Computed values

| Formula | Space group | System | Theory | Result | experimental value |
|---|---|---|---|---|---|
| tetragonal AIS | - | -3% biaxial strain in the (110) plane | HSE06@PBE | theoretical min. direct gap 1.436 eV | unstrained AgInS2 (chalcopyrite, I-42d): band gap = 1.9 eV (direct, at unspecified low temperature, electroreflectance) |
| K2TaNbO6 | #99 | -2% biaxial strain in the (001) plane | SevenNet-l3i5 (machine-learned potential) | average volume per atom 13.3 Å³ per atom | - |
| 2H-lead diiodide | - | -1.2% biaxial strain in the (0001) plane | PBEsol+D3(BJ) | direction-averaged hole mass mh (harmonic mean) 0.404 mₑ; strain energy per atom 1.005 meV atom⁻¹; average in-plane normal stress (+ tensile, − compressive) -0.354 GPa | - |
| Pb2BiNbO6 | #38 | - | r2SCAN+rVV10 | formation energy -1.82 eV atom⁻¹ | - |
| CuPt-ordered In0.5Ga0.5As | - | +3% biaxial strain in the (0001) plane | DFT (PBEsol) | εzz (z normal to the (0001) plane) -1.594 % | - |
| cadmium(II) iodide | - | freestanding sheet | PET-MAD-S 1.6 (machine-learned potential) | min. optical phonon freq. at Γ (imag. as negative) 50.56 cm-1 | - |
| Cs2TiWI6 | #164 | - | PET-MAD-S 1.6 (machine-learned potential) | average volume per atom 37.2 Å³ per atom | - |
| PbCdS2 | #156 | - | r2SCAN meta-GGA | average electron effective mass 0.42 mₑ | - |
| CrGaS2Br2 | Pmm2 | - | DFT-LDA | total magnetic moment per atom 0.50 μB/atom | - |
| ordered WS1.75Te0.25 | #8 | - | GFN1-xTB (tight binding) | average volume per atom 17.4 Å³ per atom | - |
| RbNb4O5F | #123 | - | DFT (PBEsol) | formation energy -2.44 eV atom⁻¹ | - |
| PbZnSe2 | P3m1 | - | rev-vdW-DF2 | direction-averaged hole mass mh (harmonic mean) 0.538 mₑ | - |
| Cs2Pb2Cl3I3 | Pmm2 | at 0.5 GPa | HSE06@PBE | theoretical min. direct gap 2.350 eV | - |
| LiO8 | #12 | +2% biaxial strain in the (001) plane | PBE+D3(BJ) | εzz (z normal to the (001) plane) -0.978 % | - |
| L12 YIn3 | - | - | r2SCAN meta-GGA | min. optical phonon freq. at Γ (imag. as negative) 90.66 cm-1 | - |
| Rh2P | Fm-3m | - | r2SCAN meta-GGA | density of electronic states g(E) within roughly 0.2 eV on either side of the Fermi level 0.312 states/eV per atom; average Fermi velocity 8.781 10⁵ m/s | - |
| TiNbAl4 | Amm2 | - | DFT (PBE) | density of electronic states g(E) within roughly 0.2 eV on either side of the Fermi level 0.630 states/eV per atom | - |
| GaAlS3 | #9 | +0.75% biaxial strain in the (001) plane | DFT (PBE) | direction-averaged hole mass mh (harmonic mean) 1.474 mₑ | - |
| Ga4TeSeS2 | - | sheet | PBEsol+D3(BJ) | direction-averaged hole mass mh (harmonic mean) 0.220 mₑ | - |
| TiGe2O6 | #5 | - | PET-MAD-S 1.6 (machine-learned potential) | average volume per atom 15.2 Å³ per atom | - |
| ordered HgS0.5Se0.5 | #160 | - | PET-OMAD-S (machine-learned potential) | average volume per atom 27.0 Å³ per atom | - |
| TiBiFe2O6 | #146 | at 6 GPa | DFT (PBE) | a-axis length 5.288 Å; lattice parameter c 14.04 Å; ρ 6.807 g/cm3; average nearest-neighbor distance ⟨dNN⟩ 1.986 Å; distance from iron to the closest atom in its first coordination shell 1.958 Å; first-shell Fe bond distance (max.) 2.163 Å | - |
| Pd2Au | #71 | +2.25% shear strain between [100] and [010] | DFT (PBEsol) | average nearest-neighbor distance ⟨dNN⟩ 2.759 Å; distance from gold to the closest atom in its first coordination shell 2.769 Å; first-shell Au bond distance (max.) 2.814 Å | - |
| Ti2VCu3 | #156 | - | DFT-LDA | a-axis length 2.572 Å; lattice parameter c 13.31 Å; ρ 7.350 g/cm3; average nearest-neighbor distance ⟨dNN⟩ 2.552 Å; distance from titanium to the closest atom in its first coordination shell 2.572 Å; first-shell Ti bond distance (max.) 2.820 Å | - |